Computed values

- inward hopping of N at the Rh (100) facet, the most weakly bound atom of an adsorbed layer of 10.4 N atoms/nm² (6 per cell), with the others left on the surface, from its most stable site up to 2.15 Å deep to that 2.15 to 4.3 Å deep: r2SCAN+rVV10 + harmonic transition-state theory on rescaled rev-vdW-DF2 geometries and vibrations (remark: not checked against measurements; a whole plane shifted sideways, so it may depend on the slab's size; metastable, as a structure with one of the layer's atoms under the surface lies lower) log10 of the rate constant in s⁻¹ (200 °C) 4.2, log10 of the rate constant in s⁻¹ (300 °C) 5.8, log10 of the rate constant in s⁻¹ (400 °C) 6.9